DFT results

Formula & Symmetry & System & Method & Lowest optical phonon at the zone centre (negative if imaginary) [cm⁻¹] \\
\hline
Zr3Te5Se & R3 & - & HSE06+D3(BJ) & 78.27 \\
Cs2Ba2AsSb & P4mm & - & PET-OMAD-S (machine-learned potential) & 13.10 \\
BaZnGa2Al & I-4m2 & uniaxially strained by -2% along [001] & PET-MAD-S 1.6 (machine-learned potential) & 61.17 \\
Ba3Sc4O9 & R-3 & - & GGA-PBEsol & 52.58 \\